{"formula": "CuAu-ordered CuInS2", "sg": "P-4m2", "xc": "PET-OMat-S+D3(BJ) (machine-learned potential)", "elastic constant C44 [GPa]": 33.67, "Poisson's ratio (Hill average)": 0.351}
{"formula": "TiCoAl2", "sg": "R-3m", "case": "(11-20) surface, 4.1 Å film", "xc": "r2SCAN meta-GGA", "mean distance to the nearest neighbour [Å]": 2.484, "distance between the film's outermost nuclei [Å]": 2.738, "shortest distance between two atoms [Å]": 2.169}
{"formula": "Cu2CoSiO5", "sg": "C2/m", "xc": "MS-PBEl", "remark": "doubtful: it includes the strain energy of another functional's geometry", "formation energy [eV per atom]": -1.24}
{"formula": "La2Ru2Al (100)", "sg": "Immm, #71", "case": "thickness t = 4.0 Å", "xc": "HSE06 hybrid DFT", "remark": "doubtful: it includes the strain energy of another functional's geometry", "surface energy [J/m²]": 1.02}
{"formula": "Ba3Pd2Zn4", "sg": "C2/m, #12", "case": "Mg replacing Zn (next to 1 Pd and 2 Zn), substitution level 1/12", "xc": "r2SCAN meta-GGA", "density of states within about 0.4 eV of the Fermi level [states/eV per atom]": 0.619}
{"formula": "Ti10Ga6C", "sg": "P-31m", "case": "Zn substituting for Ga, 1 in 18", "xc": "DFT (PBEsol)", "density of states within about 0.4 eV of the Fermi level [states/eV per atom]": 0.945}
{"formula": "K3Cu3As2", "sg": "R-3m, #166", "case": "neutral Cu on the As site, 32 atoms/cell", "xc": "HSE06 hybrid DFT", "calculated widest gap near the Fermi level [eV]": 0.861, "calculated gap between filled and empty levels [eV]": 0.861}
{"formula": "ordered GeS0.375Se0.5Te0.125", "sg": "Pm, #6", "case": "neutral Se on the S site (site 3 of 3), 32 atoms per supercell, pure elements as reference", "xc": "HSE06 hybrid DFT", "remark": "doubtful: it includes the strain energy of another functional's geometry", "formation energy [eV]": 0.05}
{"formula": "CoRhF6", "sg": "R-3, #148", "xc": "DFT (PBEsol)", "remark": "without LO-TO splitting", "highest zone-center phonon frequency [cm⁻¹]": 545}
{"formula": "Pt2Cu2Al", "sg": "R-3m, #166", "case": "Au replacing Pt, substitution level 1/14", "xc": "r2SCAN meta-GGA", "density of states within about 0.4 eV of the Fermi level [states/eV per atom]": 0.518}
{"formula": "ScRu2CoGa4 (11-20)", "sg": "R-3m, #166", "case": "thickness t = 6.4 Å", "xc": "r2SCAN meta-GGA", "mean distance to the nearest neighbour [Å]": 2.526, "distance between the film's outermost nuclei [Å]": 4.675, "shortest distance between two atoms [Å]": 2.429}
{"formula": "ScTaAl4", "sg": "F-43m, #216", "xc": "r2SCAN meta-GGA", "density of states within about 0.4 eV of the Fermi level [states/eV per atom]": 0.272}
{"formula": "CuAgSn8", "sg": "C222, #21", "xc": "SOGGA", "formation energy [eV per atom]": -0.08}
{"formula": "Ba2PdAu3Ga4", "sg": "P-4m2, #115", "xc": "SOGGA11", "density of states within about 0.4 eV of the Fermi level [states/eV per atom]": 0.527}
{"formula": "Ga2AlP3", "sg": "C222, #21", "xc": "r2SCAN+rVV10", "hole mass (harmonic mean over directions) [m_e]": 0.272}
{"formula": "FeIr4Co3", "sg": "C2/m, #12", "case": "Ni replacing Ir, substitution level 1/16", "xc": "r2SCAN meta-GGA", "remark": "doubtful: the cells may be in different spin or electronic states, so their differences needn't come from the stated change", "lattice constant c [Å]": 7.637, "change in volume per atom [%]": -1.778}